DFT results

P-doped Σ9 (114)[1$\bar{1}$0] symmetric tilt grain boundary in bcc W, solute at the W site with the most free volume, 1 atom per 0.85 nm² | r²SCAN (remark: this method missed its lab check; the solute relaxes over 1 Å off that site) | impurity segregation energy with respect to the substitutional position in bulk W (negative = attractive) -1.32 eV